{"compound": "Cs2RbNa15As6", "space_group": "P31m", "method": "PET-OMAD-S+D3(BJ) (machine-learned potential)", "bulk modulus [GPa]": 19}
{"compound": "Mg3Ag2Ga9", "space_group": "C2/m", "method": "GGA-PBEsol", "bulk modulus [GPa]": 67}
{"compound": "Br4ICl3", "space_group": "Imm2", "method": "r2SCAN+D3(BJ)", "bulk modulus [GPa]": 11}
{"compound": "PdPtGe", "space_group": "P4/nmm", "method": "GGA-PBEsol", "bulk modulus [GPa]": 186}
{"compound": "CoAl7", "space_group": "P2/m", "method": "SevenNet-l3i5 (machine-learned potential)", "bulk modulus [GPa]": 85}
{"compound": "La8SbPTe6", "space_group": "C2/m", "method": "PET-MAD-S 1.6 (machine-learned potential)", "bulk modulus [GPa]": 56}
{"compound": "HfTi2O", "space_group": "Cmmm", "method": "GGA-PBEsol", "bulk modulus [GPa]": 162}
{"compound": "GaGe2Sb", "space_group": "I-42d", "method": "PET-OMat-S (machine-learned potential)", "bulk modulus [GPa]": 45}
{"compound": "ordered LaP0.5As0.5", "space_group": "P4/mmm", "method": "PET-OMat-S (machine-learned potential)", "bulk modulus [GPa]": 68}
{"compound": "CsRb3Pt2Bi4", "space_group": "Amm2", "method": "PET-OMat-S (machine-learned potential)", "bulk modulus [GPa]": 14}
{"compound": "Rb2K2Mg4Bi3Sb", "space_group": "I4mm", "method": "GGA-PBEsol", "bulk modulus [GPa]": 21}
{"compound": "Co7Ni2", "space_group": "P-31m", "method": "PET-OMat-S (machine-learned potential)", "bulk modulus [GPa]": 167}
{"compound": "Ge4Si9C", "space_group": "Cm", "method": "PET-OMat-S (machine-learned potential)", "bulk modulus [GPa]": 84}
{"compound": "KI", "space_group": "Fm-3m", "method": "AM05", "bulk modulus [GPa]": 10, "expt.": "bulk modulus = 11.9 GPa (single crystal, 298 K, from single-crystal elastic constants)"}
{"compound": "Bi6TeO12", "space_group": "R-3", "method": "GGA-PBEsol", "bulk modulus [GPa]": 98}
{"compound": "NaCl-type AmAs", "method": "r²SCAN", "bulk modulus [GPa]": 62}
{"compound": "ZrHf2S6", "space_group": "P-31m", "method": "SevenNet-0+D3(BJ) (machine-learned potential)", "bulk modulus [GPa]": 44}
{"compound": "Zr6PtPd", "space_group": "I4/mmm", "method": "GGA-PBEsol", "bulk modulus [GPa]": 125}
{"compound": "NiAgSe3", "space_group": "C2/m", "method": "MACE-MPA-0 (machine-learned potential)", "bulk modulus [GPa]": 71}
{"compound": "NiPd3Cu2Sn2", "space_group": "Pmmm", "method": "GGA-PBEsol", "bulk modulus [GPa]": 165}
{"compound": "V3CoNi2Si3", "space_group": "P3m1", "method": "GGA-PBEsol", "bulk modulus [GPa]": 183}
{"compound": "CaSb2F12", "space_group": "C2", "method": "rVV10", "bulk modulus [GPa]": 17}
{"compound": "Co8Pt3", "space_group": "C2/m", "method": "GGA-PBEsol", "bulk modulus [GPa]": 246}
{"compound": "Ta6NiGe2", "space_group": "P-62m", "method": "PET-OMat-S (machine-learned potential)", "bulk modulus [GPa]": 194}
{"compound": "Ta2NbCo9", "space_group": "R-3m", "method": "MACE-MPA-0 (machine-learned potential)", "bulk modulus [GPa]": 241}
{"compound": "ZrTiPd", "space_group": "I4mm", "method": "EAM (force field)", "remark": "doubtful: it relaxed to a cell whose proportions differ from the given one's by over 8%", "bulk modulus [GPa]": 142}
{"compound": "RhPd4", "space_group": "R-3m", "method": "PET-OMat-S (machine-learned potential)", "bulk modulus [GPa]": 168}
{"compound": "Zr2RuRh", "space_group": "Amm2", "method": "r²SCAN", "bulk modulus [GPa]": 178}
{"compound": "ZrAg5", "space_group": "P4/mmm", "method": "GGA-PBEsol", "bulk modulus [GPa]": 117}
{"compound": "Mn3Fe3Ni4", "space_group": "P4/mmm", "method": "MEAM (force field)", "bulk modulus [GPa]": 166}
{"compound": "Y2Nb2C3", "space_group": "C2/m", "method": "MACE-MPA-0 (machine-learned potential)", "bulk modulus [GPa]": 123}
{"compound": "Ti5Ni7", "space_group": "P-3m1", "method": "PET-OMat-S (machine-learned potential)", "bulk modulus [GPa]": 165}